Calculated properties

With HSE06, we obtain for Mo8Ti(010) surface in C2/m, No. 12 (6.6 Å thick) a work function φ of 4.73 eV. Calculations on Ni6ScSi6 in P-31m, No. 162 with HSE06 yield a DOS within ~0.4 eV of E_F of 0.315 states/eV per atom. Calculations on a neutral Ta self-interstitial (Ta(i)) in NbTaSr2O6 in P4/mmm, No. 123 (30 atoms/cell) with r2SCAN yield a maximum displacement of a host atom from its unrelaxed position of 0.589 Å. With rVV10, we obtain for Al substituting for Ge (AlGe) (site 3 of 3) in Sn3Ge3Se2Te4 in P1, No. 1 (sublattice concentration 1/6) a ΔE_sub of 0.09 eV. With HSE06, we obtain for cadmium telluride(001) surface in Pnma, No. 62 (7.7 Å thick) (remark: doubtful: the cells may differ in a second way, such as a distortion that only some of them made, so their differences needn't come from the stated change) an E_vac − E_CBM of 3.78 eV. In the lab, CdTe (zinc blende, F-43m) shows an electron affinity of 4.28 eV (300 K). Calculations on Au2Ba3Ge4(110) surface in C2/m, No. 12 (8.3 Å thick) with PBEsol yield a DOS within ~0.2 eV of E_F of 0.665 states/eV per atom. Calculations on LaMgSr4 in Amm2, No. 38 with r²SCAN+SOC yield a theoretical E_gap of 0.00 eV. With r²SCAN+D3(BJ)-ATM, we obtain for Zr2I2BrCl in P1, No. 1 a hole effective mass (harmonic mean over directions) of 1.084 m₀ and a ZrICl–ZrIBr mixing energy (Cm endmembers as reference) of 1.760 meV atom⁻¹.